Simulation summary

| crystal | symmetry | system | method | net magnetic moment μ [Bohr magnetons per atom] |
|---|---|---|---|---|
| Zr6AlAs2 | - | (10-10) thin film, around 13 Å in thickness, indices relative to the ordered structure's axes, outermost Zr exchanged for Ti | r²SCAN | 0.21 |
| La3FeC3 (110) surface | Cmcm, No. 63 | 13.4 Å slab | HSE03 | 0.21 |
| Co2PdNi6 (001) surface | C2/m, No. 12 | 21.3 Å slab | HSE | 1.04 |
| FeIr2Pd | R3m, No. 160 | - | GGA-PBEsol | 0.43 |